Calculated properties

At the r2SCAN level, Zr₂Hf₂CN₃ in R3̄m shows a cell length a of 3.240 Å and a lattice parameter c of 31.80 Å.